Computed values

r²SCAN predicts that Ge incorporated on the N sublattice in gallium(III) nitride (μ_tot(q = 0) = 1 μB, μ_tot(q = -1) = 0 μB) (remark: such barriers missed their lab check, and real ones can be far lower) has a classical barrier for electron capture at charge state 0 (configuration-coordinate diagram) of 0.13 eV, a Marcus barrier height for electron trapping at the defect with charge 0 of 0.15 eV and a ΔEb for h⁺ capture (Marcus), initial charge state -1 of 0.42 eV.
HISS gives an Au substitutional in germanium (μ_tot(q = +1) = 0 μB, μ_tot(q = 0) = 1 μB) (remark: the spin is unsure; from an extrapolated curve; such barriers missed their lab check, and real ones can be far lower) a classical barrier to hole trapping by the defect in charge state 0, from configuration-coordinate curves of 0.02 eV.
r²SCAN gives interstitial Ti in monoclinic hafnium dioxide (space group P2₁/c) (μ_tot(q = -1) = 1 μB, μ_tot(q = -2) = 0 μB) (remark: one charge would lose its carrier to a band; such barriers missed their lab check, and real ones can be far lower) a classical barrier for electron capture at charge state -1 (configuration-coordinate diagram) of 0.18 eV and a Marcus barrier height for electron trapping at the defect with charge -1 of 0.17 eV.
HISS predicts that a missing N atom in aluminum nitride (μ_tot(q = +1) = 0 μB, μ_tot(q = 0) = 1 μB) (remark: from an extrapolated curve; such barriers missed their lab check, and real ones can be far lower) has a classical barrier for electron capture at charge state +1 (configuration-coordinate diagram) of 0.20 eV.
r²SCAN predicts that Ge incorporated on the Si sublattice in beta-silicon nitride (μ_tot(q = -1) = 1 μB, μ_tot(q = -2) = 0 μB) (remark: one charge is never the lowest (negative U); it has rearranged away from the named sites; one vibration describes it poorly; such barriers missed their lab check, and real ones can be far lower) has a classical barrier for electron capture at charge state -1 (configuration-coordinate diagram) of 0.80 eV, a Marcus barrier height for electron trapping at the defect with charge -1 of 0.01 eV and a ΔEb for h⁺ capture (Marcus), initial charge state -2 of 0.10 eV.
HISS gives interstitial Fe in 4H-silicon carbide (μ_tot(q = +1) = 3 μB, μ_tot(q = 0) = 2 μB, q = 0 in a metastable atomic configuration) (remark: such barriers missed their lab check, and real ones can be far lower) a classical barrier for electron capture at charge state +1 (configuration-coordinate diagram) of 0.36 eV, a Marcus barrier height for electron trapping at the defect with charge +1 of 0.23 eV and a classical barrier to hole trapping by the defect in charge state 0, from configuration-coordinate curves of 2.39 eV.
HSE06 predicts that S incorporated on the O sublattice in monoclinic IGZO (space group P2/m) (ordered-cation model, O site with local environment In×3, Zn×1, mean 2.12 Å, N↑ − N↓ equivalent to 0 μB at q = +4 and 1 μB at q = +3) (remark: it has rearranged away from the named sites; one charge is never the lowest (negative U); an unsure charge correction; from an extrapolated curve; such barriers missed their lab check, and real ones can be far lower) has a classical barrier for electron capture at charge state +4 (configuration-coordinate diagram) of 0.20 eV, a Marcus barrier height for electron trapping at the defect with charge +4 of 0.21 eV and a ΔEb for h⁺ capture (Marcus), initial charge state +3 of 0.01 eV.
r²SCAN gives interstitial Ga in β-Ga2O3 (space group C2/m) (net spin 0 μB at charge +3 and 1 μB at charge +2) (remark: one charge is never the lowest (negative U); from an extrapolated curve; such barriers missed their lab check, and real ones can be far lower) a classical barrier for electron capture at charge state +3 (configuration-coordinate diagram) of 0.14 eV and a Marcus barrier height for electron trapping at the defect with charge +3 of 0.17 eV.
HSE06 predicts that a complex of B incorporated on the Si sublattice and a missing Ge atom in zinc-blende Si₀.₅Ge₀.₅ (chemically ordered alloy, total spin moment of 0 μ_B in the -1 charge state and 1 μ_B in the -2 charge state) (remark: the same atoms are lower as another defect; the spin is unsure; the pair isn't bound at some charges; the carrier changes its orbital on the way; such barriers missed their lab check, and real ones can be far lower) has a classical barrier for electron capture at charge state -1 (configuration-coordinate diagram) of 0.01 eV and a Marcus barrier height for electron trapping at the defect with charge -1 of 0.01 eV.
DD-r2SCAN predicts that a missing Zr atom in baddeleyite (zirconium oxide) (μ_tot(q = -2) = 0 μB, μ_tot(q = -3) = 1 μB, q = -3 in a metastable atomic configuration) (remark: one charge is never the lowest (negative U); one vibration describes it poorly; from an extrapolated curve; such barriers missed their lab check, and real ones can be far lower) has a classical barrier for electron capture at charge state -2 (configuration-coordinate diagram) of 0.11 eV and a Marcus barrier height for electron trapping at the defect with charge -2 of 0.01 eV.
r²SCAN gives Pt incorporated on the Ga sublattice in CuAu-type In₀.₅Ga₀.₅As (μ_tot(q = +1) = 0 μB, μ_tot(q = 0) = 1 μB) (remark: the spin is unsure; from an extrapolated curve; such barriers missed their lab check, and real ones can be far lower) a classical barrier to hole trapping by the defect in charge state 0, from configuration-coordinate curves of 0.01 eV.
DD-r2SCAN gives Ir incorporated on the In sublattice in indium(III) phosphide (μ_tot(q = +2) = 0 μB, μ_tot(q = +1) = 1 μB) (remark: from an extrapolated curve; such barriers missed their lab check, and real ones can be far lower) a classical barrier for electron capture at charge state +2 (configuration-coordinate diagram) of 1.20 eV.
HISS gives Al on Si's site next to Au on Si's site in diamond cubic Si (space group Fd-3m) (net spin 1 μB at charge +1 and 2 μB at charge 0) (remark: the spin is unsure; the carrier changes its orbital on the way; from an extrapolated curve; such barriers missed their lab check, and real ones can be far lower) a classical barrier to hole trapping by the defect in charge state 0, from configuration-coordinate curves of 0.02 eV.
DD-r2SCAN predicts that Ga on Si's site next to interstitial H in alpha-quartz SiO2 (space group P3221) (net spin 0 μB at charge 0 and 1 μB at charge -1) (remark: it has rearranged away from the named sites; one charge is never the lowest (negative U); one vibration describes it poorly; from an extrapolated curve; such barriers missed their lab check, and real ones can be far lower) has a classical barrier for electron capture at charge state 0 (configuration-coordinate diagram) of 0.60 eV and a Marcus barrier height for electron trapping at the defect with charge 0 of 0.20 eV.
HSE06 predicts that Hf incorporated on the Al sublattice in corundum (aluminium oxide) (μ_tot(q = +1) = 0 μB, μ_tot(q = 0) = 1 μB) (remark: from an extrapolated curve; such barriers missed their lab check, and real ones can be far lower) has a classical barrier for electron capture at charge state +1 (configuration-coordinate diagram) of 0.01 eV.
DD-r2SCAN gives a missing O atom in zircon-type hafnium orthosilicate (μ_tot(q = 0) = 0 μB, μ_tot(q = -1) = 1 μB) (remark: one charge is never the lowest (negative U); the carrier changes its orbital on the way; from an extrapolated curve; such barriers missed their lab check, and real ones can be far lower) a classical barrier for electron capture at charge state 0 (configuration-coordinate diagram) of 0.00 eV.